Calculated properties

crystal, symmetry, functional, calculated direct band gap [eV]
NaLaZr₂O₆, "I4̄2m, No. 121", mBJ, 4.189